DFT results

Within hybrid DFT (HSE06), a beryllium-on-silicon substitution in eulytite (Bi<sub>4</sub>Si<sub>3</sub>O<sub>12</sub>) (on 1 of 6 sublattice sites) (remark: doubtful: it includes the strain energy of another functional's geometry) is found to have a ΔE<sub>sub</sub> of 6.93 eV.
Ti substituting for Sc in rock-salt ScN [Fm-3m] (1 in 16) was studied in DFT (r2SCAN), where its ΔE<sub>sub</sub> equals 0.37 eV.
Within DFT-PBEsol, Sn substituting for Al in YScPt4Al2 [P-6m2] (1 in 8) is found to have a ΔE<sub>sub</sub> of 0.83 eV.
Within hybrid DFT (HSE06), a sulfur-on-oxygen substitution in strontium copper oxide SrCu<sub>2</sub>O<sub>4</sub> [I4<sub>1</sub>/a, tetragonal] (on 1 of 16 sublattice sites) is found to have a ΔE<sub>sub</sub> of 2.08 eV.
A molybdenum-on-scandium substitution in rock-salt ScSe [Fm-3m, cubic] (on 1 of 16 sublattice sites) was studied in PET-OMAD-S (machine-learned potential), where its ΔE<sub>sub</sub> equals 4.03 eV.
Sb substituting for Hg (next to 1 Se and 3 Te) in Cd4Hg2Se3Te3 [P3m1] (1 in 6) was studied in hybrid DFT (HSE06) (remark: doubtful: it includes the strain energy of another functional's geometry), where its ΔE<sub>sub</sub> equals 2.10 eV.
A zinc-on-copper substitution (site 2 of 2) in copper bismuth oxide CuBiO<sub>2</sub> [P-1, triclinic] (on 1 of 6 sublattice sites) was studied in AM05 (remark: doubtful: it includes the strain energy of another functional's geometry), where its ΔE<sub>sub</sub> equals 0.07 eV.
A nickel-on-copper substitution in manganese cobalt copper nitride MnCo<sub>2</sub>CuN [P2/m, monoclinic] (on 1 of 6 sublattice sites) was studied in r2SCAN+rVV10 (remark: doubtful: it includes the strain energy of another functional's geometry), where its ΔE<sub>sub</sub> equals -0.11 eV.
An iridium-on-cobalt substitution in zinc cobalt oxide ZnCo<sub>2</sub>O<sub>4</sub> [I4<sub>1</sub>/amd, tetragonal] (on 1 of 8 sublattice sites) was studied in vdW-DF2 (remark: doubtful: it includes the strain energy of another functional's geometry), where its ΔE<sub>sub</sub> equals 1.65 eV.
A boron-on-carbon substitution (site 2 of 4) in hafnium titanium carbide Hf<sub>5</sub>Ti<sub>2</sub>C<sub>7</sub> [P-1, triclinic] (on 1 of 14 sublattice sites) was studied in MACE-MPA-0 (machine-learned potential), where its ΔE<sub>sub</sub> equals 1.63 eV.
Within DFT-PBEsol, a cadmium-on-indium substitution (next to 4 P) in ordered In<sub>0.5</sub>Ga<sub>0.5</sub>P<sub>0.75</sub>As<sub>0.25</sub> [Cm, monoclinic] (on 1 of 8 sublattice sites) is found to have a ΔE<sub>sub</sub> of 0.78 eV.
As substituting for Pd in PdAl [P213] (1 in 16) was studied in N12 (remark: doubtful), where its ΔE<sub>sub</sub> equals 2.34 eV.
Within TPSS, a palladium-on-ruthenium substitution in calcium ruthenium rhodium carbide CaRuRhC<sub>2</sub> [I-4m2, tetragonal] (on 1 of 5 sublattice sites) (remark: doubtful: it includes the strain energy of another functional's geometry) is found to have a ΔE<sub>sub</sub> of 0.49 eV.
A platinum-on-gold substitution in intermetallic Ca<sub>4</sub>AuGa<sub>3</sub> [Pmm2, orthorhombic] (on 1 of 4 sublattice sites) was studied in optB88-vdW (remark: doubtful: it includes the strain energy of another functional's geometry), where its ΔE<sub>sub</sub> equals -0.45 eV.
An aluminum-on-zinc substitution in intermetallic Pd<sub>8</sub>AuZn<sub>2</sub> [Immm, orthorhombic] (on 1 of 6 sublattice sites) was studied in DFT (r2SCAN), where its ΔE<sub>sub</sub> equals -1.45 eV.
Within SevenNet-l3i5 (machine-learned potential), Ca substituting for Hf in Co2HfSi2 [I4/mmm] (1 in 5) is found to have a ΔE<sub>sub</sub> of 0.77 eV.